r²SCAN+rVV10 gives the (110) surface of Sc5Bi4Te (space group I4/m) (ending in half a plane of ScTe over ScBi) a tensile surface stress averaged over directions of 0.9 N/m.
DFT-r2SCAN predicts that the (10-10) surface of MnAl2Si (space group P63/mmc) (ending in half a plane of Si over MnAl2) has a tensile surface stress averaged over directions of 1.7 N/m.
DFT-r2SCAN gives the (0001) face of sodium platinum boride (NaPt3B) (space group P6/mmm) (top layer half a layer of Na, then 3 Pt) a tensile surface stress averaged over directions of 1.8 N/m.
r²SCAN+rVV10 predicts that the (001) surface of LaBiIn2Se4 (space group P2/m) (ending in half a plane of In over 2 Se) has a tensile surface stress averaged over directions of 0.2 N/m.
r²SCAN+rVV10 gives rhombohedral silver antimony telluride(10-14) surface (top layer AgSbTe2, then AgSbTe2) a tensile surface stress averaged over directions of 0.3 N/m.
r²SCAN+rVV10 predicts that the (131) face of yttrium gallium telluride (Y6GaTe5) (space group C2/m) (top layer Y, then Y4GaTe5) has a tensile surface stress averaged over directions of 1.3 N/m.
DFT-r2SCAN predicts that the (100) face of lanthanum palladium silicide (LaPd5Si2) (space group Immm) (top layer LaPd5Si2, then LaPd5Si2) has a tensile surface stress averaged over directions of 1.7 N/m.
DFT-r2SCAN gives the (100) face of europium dysprosium copper sulfide (EuDyCuS3) (space group Pnma) (top layer S, then Dy and S) (remark: 4f levels left out) a tensile surface stress averaged over directions of 0.0 N/m.
DFT-r2SCAN predicts that the (100) face of CaNiGa2 intermetallic (space group Cmcm) (top layer CaNiGa2, then CaNiGa2) has a tensile surface stress averaged over directions of 0.7 N/m.
r²SCAN+rVV10 gives C6H2Cl3OTl(20-1) surface (space group C2/c) (top layer HCl (out of TlHOCl), then C, C, Cl (out of HCl), C, C, H (out of HCl), C, C, TlO (out of TlHOCl) and Cl) a tensile surface stress averaged over directions of 0.0 N/m.
DFT-r2SCAN predicts that the (001) face of scandium titanium nitride (ScTi2N3) (space group Immm) (top layer half a layer of ScN, then TiN) has a tensile surface stress averaged over directions of 2.4 N/m.
DFT-r2SCAN predicts that Li4Si2H(021) surface (space group Cmmm) (top layer half a layer of Li, then Li and Si) has a tensile surface stress averaged over directions of 0.0 N/m.
DFT-r2SCAN predicts that the (103) face of yttrium nickel phosphide (YNi2P2) (space group I4/mmm) (top layer Ni, then P) has a tensile surface stress averaged over directions of 1.8 N/m.
DFT-r2SCAN predicts that the (001) face of silver ruthenium oxide (AgRuO4) (space group I41/a) (top layer 2 O, then AgRu, pattern: 2 of 2 that end so) has a tensile surface stress averaged over directions of 0.7 N/m.
DFT-r2SCAN predicts that the (001) face of titanium iridium silicide (TiIrSi) (space group Pnma) (top layer Ti, then Si) has a tensile surface stress averaged over directions of 2.8 N/m.
r²SCAN+rVV10 predicts that NH4AgMoS4(100) surface (space group I-4) (top layer S, then S and H) has a tensile surface stress averaged over directions of 0.3 N/m.
r²SCAN+rVV10 gives C18H20Cu2I2N2O4S2(10-1) surface (space group P-1) (top layer OH (out of O2H), then O (out of O2H) and H) a tensile surface stress averaged over directions of -0.1 N/m.
DFT-r2SCAN gives the (10-10) face of silver titanium sulfide (AgTi3S6) (space group P-31c) (top layer AgTi2S4, then Ti2S4) a tensile surface stress averaged over directions of -0.2 N/m.
r²SCAN+rVV10 predicts that BaZnGeSe4(100) surface (space group Ama2) (top layer half a layer of Ba, then Se) has a tensile surface stress averaged over directions of -0.1 N/m.
DFT-r2SCAN gives the (10-10) face of lanthanum magnesium palladium germanide (LaMgPd2Ge2) (space group P-3m1) (top layer half a layer of LaMg, then PdGe) a tensile surface stress averaged over directions of 0.6 N/m.
DFT-r2SCAN predicts that the (100) face of scandium nickel germanide (Sc3Ni4Ge4) (space group Immm) (top layer Sc3Ni4Ge4, then Sc3Ni4Ge4) has a tensile surface stress averaged over directions of 1.8 N/m.
DFT-r2SCAN gives the (0001) face of HfMn6Sn6 intermetallic (space group P6/mmm) (top layer half a layer of Sn, then Sn) a tensile surface stress averaged over directions of 1.0 N/m.
DFT-r2SCAN gives the (110) face of CaZn2 intermetallic (space group Imma) (top layer Zn, then Ca) a tensile surface stress averaged over directions of 0.6 N/m.
DFT-r2SCAN predicts that the (100) face of hafnium silicide (Hf3Si2) (space group P4/mbm) (top layer half a layer of Hf, then Si) has a tensile surface stress averaged over directions of 1.7 N/m.
DFT-r2SCAN predicts that the (101) surface of Nb2AuSn (space group I4/mmm) (ending in half a plane of Sn over Nb) has a tensile surface stress averaged over directions of 1.9 N/m.
DFT-r2SCAN predicts that the (110) face of PtCu3 intermetallic (space group Pm-3m) (top layer half a layer of PtCu, then 2 Cu) has a tensile surface stress averaged over directions of 1.7 N/m.
DFT-r2SCAN predicts that the (210) surface of TaRhP (space group Pnma) (ending in P over Ta) has a tensile surface stress averaged over directions of 2.7 N/m.
r²SCAN+rVV10 gives Y3PTe2(10-1) surface (space group C2/m) (top layer Y, then YPTe2) a tensile surface stress averaged over directions of 1.4 N/m.
DFT-r2SCAN predicts that Zr2N2S(10-10) surface (space group P-3m1) (top layer half a layer of S, then ZrN) has a tensile surface stress averaged over directions of 0.3 N/m.
DFT-r2SCAN gives the (10-10) face of CaIn2 intermetallic (space group P63/mmc) (top layer half a layer of Ca, then In) a tensile surface stress averaged over directions of 1.8 N/m.
DFT-r2SCAN predicts that η-MgZn2(10-10) surface (space group P63/mmc) (top layer half a layer of Zn, then 2 Zn and Mg2Zn) has a tensile surface stress averaged over directions of 1.9 N/m.
DFT-r2SCAN gives CaCu5-type NdPt5(10-11) surface (top layer half a layer of Pt, then Pt and NdPt2) a tensile surface stress averaged over directions of 1.7 N/m.